Computed values

crystal, space group, case, theory, remark, result
GaP, "F-43m, #216", "oxygen on the phosphorus sublattice at the P-core 30° Shockley partial dislocation, Burgers vector 1/6⟨112⟩, line along ⟨110⟩, glide plane (111), core structure: glide set, with its core atoms paired along the line, one defect per 15.4 Å of line", dielectric-dependent r²SCAN hybrid on r²SCAN geometries, "the same calculation in r2SCAN missed its lab check in Si; includes the potential of a charged line, which depends on the cell", "binding energy to the dislocation (positive if they attract, Fermi level at mid-gap, charge -1 at the core and +1 in the bulk) 2.15 eV"
Si, Fd-3m, "Mn on Si's site at the 30° Shockley partial, Burgers vector 1/6⟨112⟩, line along ⟨110⟩, glide plane (111), core structure: glide set, with its core atoms paired along the line, one defect per 15.4 Å of line", dielectric-dependent r²SCAN hybrid on r²SCAN geometries, the same calculation in r2SCAN missed its lab check, "binding energy to the dislocation (positive if they attract, Fermi level at mid-gap, charge -1 at the core and 0 in the bulk) 1.05 eV"
InP, "F-43m, #216", "arsenic on the phosphorus sublattice at the P-core 30° Shockley partial dislocation, Burgers vector 1/6⟨112⟩, line along ⟨110⟩, glide plane (111), core structure: glide set, with its core atoms paired along the line, one defect per 16.7 Å of line", DFT (r2SCAN), this method missed its lab check in Si, "binding energy to the dislocation (positive if they attract, charge 0) 0.09 eV"
AlSb, "F-43m, #216", "zinc interstitial at the Sb-core 30-degree Shockley partial, Burgers vector 1/6⟨112⟩, line along ⟨110⟩, glide plane (111), core structure: glide set, with its core atoms paired along the line, one defect per 17.5 Å of line", HSE06 on r²SCAN geometries, the same calculation in r2SCAN missed its lab check in Si, "binding energy to the dislocation (positive if they attract, Fermi level 0.14 eV above the valence band) 0.74 eV; binding energy to the dislocation (positive if they attract, Fermi level 1.01 eV above the valence band) 1.44 eV"
SiC, "F-43m, #216", "tungsten on the silicon sublattice at the Si-core 90° Shockley partial dislocation, Burgers vector 1/6⟨112⟩, line along ⟨110⟩, glide plane (111), core structure: glide set, with the double-period reconstruction, one defect per 12.3 Å of line", DFT (r2SCAN), this method missed its lab check in Si, "binding energy to the dislocation (positive if they attract, Fermi level 0.52 eV above the valence band) 0.77 eV; binding energy to the dislocation (positive if they attract, Fermi level 1.72 eV above the valence band) 1.24 eV"
GaAs, "F-43m, #216", "Ga-site Mn at the Ga-core Frank partial dislocation of vacancy character, Burgers vector b = 1/3⟨111⟩, dislocation line ∥ ⟨110⟩, stacking fault plane (111), most stable core found, defect spacing along the line 16.0 Å", HSE06 on r²SCAN geometries, "the same calculation in r2SCAN missed its lab check in Si; includes the potential of a charged line, which depends on the cell", "binding energy to the dislocation (positive if they attract, Fermi level 0.1 eV above the valence band) 0.99 eV; binding energy to the dislocation (positive if they attract, Fermi level 1.22 eV above the valence band) 0.61 eV"
AlAs, "F-43m, #216", "V_Al at the As core of the 30° Shockley partial dislocation, Burgers vector 1/6⟨112⟩, line along ⟨110⟩, glide plane (111), core structure: glide set, with its core atoms paired along the line, one defect per 16.1 Å of line", HSE06 on r²SCAN geometries, "the same calculation in r2SCAN missed its lab check in Si; includes the potential of a charged line, which depends on the cell", "binding energy to the dislocation (positive if they attract, Fermi level 0.68 eV above the valence band) 1.48 eV; binding energy to the dislocation (positive if they attract, Fermi level 1.34 eV above the valence band) 1.30 eV"
AlN, "P63mc, #186", "Al-site Ca at a c-type TSD, pure screw, b = [0001] along its own line, minimum-energy core found, single defect in a cell 10.0 Å long along the line", HSE06 on r²SCAN geometries, the same calculation in r2SCAN missed its lab check in Si, "binding energy to the dislocation (positive if they attract, Fermi level 1.8 eV above the valence band) 4.42 eV; binding energy to the dislocation (positive if they attract, Fermi level 3.94 eV above the valence band) 4.19 eV"